Calculated properties

Task: estimate the scalar-relativistic r2SCAN result for the Sr–Hg pair (neutral atoms, isolated) (lowest-energy state found, μ > 0 for Hg(δ+) polarity).
Answer: dipole moment (1.4 Å apart) -7.64 D, dipole moment (1.5 Å apart) -8.00 D, dipole moment (1.6 Å apart) -8.31 D, dipole moment (1.8 Å apart) -1.80 D, dipole moment (2 Å apart) -2.00 D and dipole moment (2.2 Å apart) -2.23 D

Q: What does PBE0-D3(BJ) give for gaseous HfCp(NEt2)3?
A: The dipole moment is 0.31 D, the HOMO energy is -5.51 eV, the calculated HOMO-LUMO gap is 5.26 eV, the zero-point energy is 1313.6 kJ/mol, the standard entropy at 298 K is 743 J/(mol K) and the harmonic wavenumber of the strongest infrared band is 3119 cm-1.

Task: estimate the ωB97M-V without VV10//ωB97X-D3(BJ) result for gaseous FeBr(CO)4 (name: bromotetracarbonyliron).
Answer: dipole moment 3.37 D

Q: What does ωB97M-V without VV10//ωB97X-D3(BJ) give for gaseous MoCp2(NH2) (name: amidobis(cyclopentadienyl)molybdenum)?
A: The dipole moment is 0.99 D.

Q: What does rev-vdW-DF2 give for gaseous Al2(C6H14NO)2(Me)4 (C6H14NO has SMILES CNCC(C)(C)C[O-]) (from the crystal with space group P21/c, 2 formula units per primitive cell)?
A: The dipole moment is 0.00 D, the mean Al-O bond length is 1.916 Å, the mean Al-C bond length is 2.003 Å and the mean Al-N bond length is 2.227 Å.

Task: estimate the ωB97X-D3(BJ) result for gaseous MoO(SiH3)Cl3.
Answer: dipole moment 1.04 D

Task: estimate the ωB97M-V without VV10//ωB97X-D3(BJ) result for gaseous GaMe2(vinyl) (name: dimethyl(vinyl)gallium).
Answer: dipole moment 0.02 D

Q: What does ωB97M-V without VV10//ωB97X-D3(BJ) give for gaseous SnH2Me2 (name: dihydridodimethyltin)?
A: The dipole moment is 0.73 D.